| compound | space group | theory | maximum longitudinal piezoelectric stress coefficient [C m⁻²] | max. longitudinal piezo coefficient d [pC/N] | largest piezoelectric shear constant d [pC/N] | magnitude of the hydrostatic piezoelectric strain constant [pC/N] | longitudinal g_max [mV m/N] | square of the maximum thickness-mode electromechanical coupling factor [%] |
|---|---|---|---|---|---|---|---|---|
| O4 Pt1 Sn1 | I4₁md | r2SCAN | 0.12 | 0.5 | 0.6 | 0.2 | 5.1 | 0.0 |
| AgGaGeS₄ (silver gallium germanium sulfide) | I4̄ | r2SCAN | 0.21 | 4.2 | 8.6 | 0.0 | 54.5 | 0.8 |
| Ge7 Si25 | P1 | r2SCAN | 0.01 | 0.0 | 0.1 | 0.0 | 0.3 | 0.0 |
| Bi1 Ga1 Pt2 Zr2 | I4̄2d | r2SCAN | 0.07 | 0.5 | 1.3 | 0.0 | 2.7 | 0.0 |